Calculated properties

Formula  Space group  System  Method  Remark  Result
wurtzite AlN  P63mc  Ga on Al's site next to Zr on Al's site, charge 0, spin 1/2, about Cs symmetry, nucleus: N with 2 Al at 1.86 Å, 1 Ga at 1.92 Å and 1 Zr at 2.20 Å, 2.2 Å from the atom with the most spin  r2SCAN on HSE06 geometries  in a test radical the isotropic part was over 25% off the all-electron value  isotropic ¹⁴N hyperfine coupling a -0.73 MHz; axial ¹⁴N hyperfine coupling b (A∥ = a + 2b) 1.06 MHz
hexagonal GaN  -  O–vacancy complex (O_N–v_N), charge +1, spin 1/2, about Cs symmetry, nucleus: N with 4 Ga at 1.93 to 1.97 Å, 3.61 Å from the atom with the most spin, mean of 2 alike  PBEsol on HSE06 geometries  -  isotropic ¹⁴N hyperfine coupling a 14.2 MHz; axial ¹⁴N hyperfine coupling b (A∥ = a + 2b) 1.01 MHz; quadrupole coupling eQVzz/h of ¹⁴N -0.43 MHz; net spin on the atom (in its Voronoi cell) 0.025 electrons